Within r2SCAN+D3(BJ), a (0001)-oriented surface of Fr2RbSb (space group P63/mmc) (6.0 Å thick film) is found to have a conduction band minimum below the vacuum level of 1.42 eV.

Within LAK, a slab cut parallel to the (001) plane of SrS (strontium monosulfide) (~15 Å thick) is found to have a conduction band minimum below the vacuum level of 1.81 eV.

Within HSE06, an antimony substitutional on phosphorus in a sheet of AgP2VS6 (1/4 substitution) (remark: not the ground state; doubtful) is found to have a conduction band minimum below the vacuum level of 5.11 eV.

Within HLE16, a (100)-oriented surface of Zr2N2O (space group I4/mmm) (10.0 Å thick film) is found to have a conduction band minimum below the vacuum level of 3.78 eV.

The (001) surface of SnGeO4 (space group Pmmm) (9.8 Å film) was studied in r2SCAN, where its conduction band minimum below the vacuum level equals 5.52 eV.

Within PBEsol+D3(BJ), a (001)-oriented surface of InAlTe3 (space group P21/c) (11.1 Å thick film) is found to have a conduction band minimum below the vacuum level of 4.17 eV.

A (010)-oriented surface of Rb2AgNbS4 (space group Fddd) (6.8 Å thick film) was studied in HSE06, where its conduction band minimum below the vacuum level equals 2.33 eV.

The (11-20) surface of Sr2CoCuP2 (space group P-6m2) (3.9 Å film) was studied in r2SCAN, where its conduction band minimum below the vacuum level equals 2.36 eV.

Within r2SCAN, the (001) surface of KAuI4 (space group P21/c) (13.5 Å film) is found to have a conduction band minimum below the vacuum level of 5.00 eV.

Within HISS, a (010)-oriented surface of MgAgCl3 (space group P21/m) (13.0 Å thick film) is found to have a conduction band minimum below the vacuum level of 2.90 eV.

When Lu2O3 (Ia-3) is measured, the electron affinity is 2 eV. Within r2SCAN+D3(BJ)-ATM, a (100)-oriented surface of B-type lutetium sesquioxide (17.9 Å thick film) is found to have a conduction band minimum below the vacuum level of 1.58 eV.

A (11-20)-oriented surface of LaAuO (space group R-3m) (10.1 Å thick film) was studied in r2SCAN, where its conduction band minimum below the vacuum level equals 2.68 eV.

Within HISS, the (100) surface of GaO (space group Immm) (9.8 Å film) is found to have a conduction band minimum below the vacuum level of 3.04 eV.

A nanosheet of TiS2 (titanium disulphide) (space group C2/m) (1L nanosheet) was studied in rVV10, where its conduction band minimum below the vacuum level equals 5.84 eV.

Within HSE06, a (11-20)-oriented surface of InTeS2 (space group R-3m) (3.8 Å thick film) (remark: doubtful) is found to have a conduction band minimum below the vacuum level of 5.26 eV.

A sheet of LiCrBr4 (space group P2/m) (1 layer) was studied in TASK, where its conduction band minimum below the vacuum level equals 5.86 eV.

Within PBEsol, a (11-20)-oriented surface of RbK3Na2As2 (space group P3m1) (10.6 Å thick film) is found to have a conduction band minimum below the vacuum level of 2.55 eV.

A (11-20)-oriented surface of SrGeF6 (strontium hexafluorogermanate) (space group R-3m) (3.6 Å thick film) was studied in r2SCAN, where its conduction band minimum below the vacuum level equals 2.48 eV.

A (11-20)-oriented surface of CaAg2S2 (space group P-3m1) (10.3 Å thick film) was studied in LDA+SOC, where its conduction band minimum below the vacuum level equals 4.02 eV.

A (11-20)-oriented surface of Cs2Rb2HgBi2 (space group R-3m) (6.4 Å thick film) was studied in r2SCAN, where its conduction band minimum below the vacuum level equals 1.27 eV.

Within HSE06, a (100)-oriented surface of CaCuAl (space group I4/mmm) (4.3 Å thick film) (remark: doubtful) is found to have a conduction band minimum below the vacuum level of 2.84 eV.

Within HSE06, the (10-10) surface of Sn2GeSi (space group P-3m1) (3.7 Å film, hydrogen-capped) is found to have a conduction band minimum below the vacuum level of 3.67 eV.

A (11-20)-oriented surface of Ba2AgAuAs2 (space group P-6m2) (4.5 Å thick film) was studied in r2SCAN+SOC, where its conduction band minimum below the vacuum level equals 2.45 eV.

The (110) surface of ThIrBi (space group F-43m) (9.6 Å film) was studied in mTASK, where its conduction band minimum below the vacuum level equals 2.69 eV.

Within HSE06, a (010)-oriented surface of RbTlAu2I4 (space group I222) (4.3 Å thick film) is found to have a conduction band minimum below the vacuum level of 2.52 eV.

Within HSE06, a (10-11)-oriented surface of Eu2O2S (space group P-3m1) (5.9 Å thick film) (remark: doubtful) is found to have a conduction band minimum below the vacuum level of 1.68 eV.

A (11-20)-oriented surface of CsGaBiH (space group P3m1) (13.6 Å thick film) was studied in AM05, where its conduction band minimum below the vacuum level equals 2.17 eV.

A sheet of BiSbSe3 (space group Pmn21) (2 layers) was studied in HSEsol, where its conduction band minimum below the vacuum level equals 4.40 eV.

Within vdW-DF-cx, the (010) surface of Sr2ZnNBi (space group P21/m) (8.4 Å film) is found to have a conduction band minimum below the vacuum level of 2.31 eV.

A (11-20)-oriented surface of CoCuO3 (space group R-3) (9.7 Å thick film) was studied in HSE06 (remark: doubtful), where its conduction band minimum below the vacuum level equals 6.18 eV.

Within HSE03, the (100) surface of BaSe2S (space group P-421m) (7.1 Å film) is found to have a conduction band minimum below the vacuum level of 3.61 eV.

Within r2SCAN, the (110) surface of FeF2 (space group C2/m) (6.5 Å film) (remark: not the ground state) is found to have a conduction band minimum below the vacuum level of 3.85 eV.